Ge3SiS8 [C2], carriers: holes by HSE06 with spin-orbit coupling where it matters, at 300 K => HSE06 density-of-states hole mass mdh 1.73 m₀